## InGaZnO4 quenched into the amorphous state at 270 K ps⁻¹, O atom (bonded to 3 In and 1 Ga; 2.95 Å from the defect) at an O vacancy (charge 0; the missing O was bonded to 1 In, 1 Ga and 1 Zn; nearest metals Zn at 1.3 Å, Ga at 2.0 Å, In at 2.4 Å, Ga at 3.2 Å and Ga at 3.5 Å)
DFT (r2SCAN) results
remark: such values missed their lab check; a learned potential made the glass
nuclear quadrupole coupling constant C_Q of ¹⁷O: -2.14 MHz
EFG asymmetry parameter η: 0.79